a collision-limit estimate on CCSD(T)//PBE0-D3(BJ) gives the gas-phase reaction Ag(OEt) → Ag + OEt (remark: not checked against measurements) an upper limit of log10 k∞ (k∞ in s⁻¹) at 200 °C of -4.1, an upper limit of log10 k∞ (k∞ in s⁻¹) at 300 °C of -0.5 and an upper limit of log10 k∞ (k∞ in s⁻¹) at 400 °C of 2.0.
ωB97M-V/SMD//B3LYP-D4 with no outer waters and a literature proton hydration energy gives the aqueous half-reaction [MoOCl2(OH)(H2O)2] + e⁻ ⇌ [MoCl2(OH)3(H2O)]⁻ (remark: this method missed its lab check; the method's mean absolute error on like measurements is 0.49 V) a standard electrode potential relative to the standard hydrogen electrode (SHE) of 0.03 V.
PBEsol + Landauer transport gives Al in the Σ = 5 (210) symmetric tilt boundary of fcc Rh, tilt axis [001] (on Rh sites, solute coverage 3.1 atoms/nm²) (remark: the same calculation in r2SCAN missed its lab check on pure metals' clean boundaries; may not be converged) an added area-specific resistance vs. the undoped boundary of 0.217 fΩ m², an area-specific resistance of 0.534 fΩ m², a mean probability of electron backscattering at the interface of 55.6 % and a G/A (Landauer) of 1.040 ×10¹⁵ S/m².
LAK ΔSCF on r2SCAN geometries gives a Zn atom (neighbours O at 1.97, 1.97 and 1.99 Å; H at 1.65 Å; nearest metal Zn at 2.78 Å; 1.65 Å from the defect) at an O vacancy holding one H (charge -1; as H on metal; the missing O was bonded to 1 In, 1 Ga and 2 Zn; nearest metals Zn at 1.9 Å, Zn at 1.9 Å, In at 2.5 Å, Ga at 2.9 Å and In at 3.4 Å) in amorphous In-Ga-Zn oxide (In:Ga:Zn = 1:1:2) (remark: not checked against measurements; a learned potential made the glass; it may ionize in a larger cell; metals trap two of the electrons, and in HSE06 such forms are almost never as stable as charge +1; includes a lasting rearrangement of the glass; without the cell's charged background, about 0.2 eV higher per unit of positive charge) a Zn 2p binding energy relative to the average for zinc in the defect-free film of 0.47 eV.
r2SCAN ΔSCF predicts that an O atom (neighbours Ga at 1.93 Å (which has 5 O), In at 2.12 Å (6 O), In at 2.27 Å (6 O), In at 2.58 Å (6 O); 2.44 Å from the defect) at interstitial H (charge -1; as H on metal; nearest metals In at 1.9 Å, In at 2.2 Å, In at 2.5 Å, In at 2.6 Å and Zn at 3.2 Å) in amorphous In-Ga-Zn-O (In:Ga:Zn = 4:1:1) (remark: not checked against measurements; a learned potential made the glass; usually not the lowest form at this charge; includes a lasting rearrangement of the glass; without the cell's charged background, about 0.2 eV higher per unit of positive charge) has an O 1s binding energy relative to the average for oxygen in the defect-free film of -0.53 eV.
r2SCAN gives ruthenium diffusing by the vacancy mechanism in V₂AlC (vanadium aluminum carbide) (P6₃/mmc, hexagonal) (on the Al sublattice, in a pair with one Al vacancy) (remark: this method missed its lab check; diffusion in real samples may be far faster) an activation energy of diffusion with equilibrium vacancies, referenced to bulk Al of 4.15 eV.
r2SCAN+rVV10 predicts that a free-standing ZrO₂ slab (parent phase: monoclinic P21/c, orientation: (1̄01), cation layers: 8) (each face losing 1 O per 35 Å² and gaining 2 Cl for every O lost) (remark: not checked against measurements) has an effective coordination number in cation layer 1 from the surface, averaged over both faces of 5.8, an effective coordination number in cation layer 2 from the surface, averaged over both faces of 6.7, an effective coordination number in cation layer 3 from the surface, averaged over both faces of 6.7 and an effective coordination number in cation layer 4 from the surface, averaged over both faces of 6.7.
rev-vdW-DF2 predicts that the dissociation of SiH₃* into SiH₂* and H* on the Si-terminated TiSi(210) surface (lattice parameters b < c < a) (remark: not checked against measurements) has a reaction energy relative to isolated adsorbed species, without coadsorbate interactions of 0.07 eV.